Computed values

With r2SCAN on HSE06 geometries, we obtain for substitutional Y in c-elemental silicon (charge state 0, total spin 1/2, approximate point group C1) (remark: sensitive to the k-mesh) a total spin population on the Si atoms of 0.95 electrons and a total spin population on the Y atoms of 0.05 electrons.